Calculated properties

Compound & Case & Functional & Remark & Initial-state O 1s core-level shift (CLS) from the mean O binding energy in the defect-free film [eV] & Change in the atom's initial-state O 1s binding energy on introducing the defect [eV] \\
\hline
glassy Ga$_2$O$_3$ & O atom (bonded to 3 Ga; 3.03 Å from the defect) at an O vacancy holding one H (charge +1; as H on metal; the missing O was bonded to 3 Ga; nearest metals Ga at 1.9 Å, Ga at 2.0 Å, Ga at 2.4 Å, Ga at 2.8 Å and Ga at 3.6 Å) & r2SCAN & not checked against measurements; a learned potential made the glass; without the cell's charged background, about 0.2 eV higher per unit of positive charge; with the core hole its sign may differ & 0.53 & 0.06 \\
amorphous In-Ga oxide (In:Ga = 2:1) & O atom (bonded to 3 In and 1 Ga; 3.59 Å from the defect) at interstitial H (charge +1; as a hydroxyl; nearest metals In at 2.5 Å, In at 2.6 Å, In at 2.8 Å, Ga at 2.9 Å and In at 3.0 Å) & r2SCAN & not checked against measurements; a learned potential made the glass; includes a lasting rearrangement of the glass; without the cell's charged background, about 0.2 eV higher per unit of positive charge; with the core hole its sign may differ & 0.21 & -0.13 \\
amorphous Ga-Zn-O with Ga:Zn = 5:1 & O atom (bonded to 3 Ga; 3.71 Å from the defect) at interstitial H (charge -1; as H on metal; nearest metals Ga at 1.6 Å, Ga at 2.3 Å, Ga at 2.8 Å, Ga at 2.9 Å and Zn at 3.0 Å) & r2SCAN & not checked against measurements; a learned potential made the glass; usually not the lowest form at this charge; without the cell's charged background, about 0.2 eV higher per unit of positive charge; with the core hole its sign may differ & -0.08 & -0.63 \\
amorphous In-Zn-O with In:Zn = 2:1 & O atom (bonded to 1 In and 2 Zn; 3.73 Å from the defect) at an O vacancy holding one H (charge +1; as H on metal; the missing O was bonded to 4 In; nearest metals In at 2.1 Å, In at 2.2 Å, In at 2.4 Å, In at 2.8 Å and Zn at 3.7 Å) & r2SCAN & not checked against measurements; a learned potential made the glass; the structure isn't a minimum in HSE06; without the cell's charged background, about 0.2 eV higher per unit of positive charge; with the core hole its sign may differ & -0.29 & 0.00 \\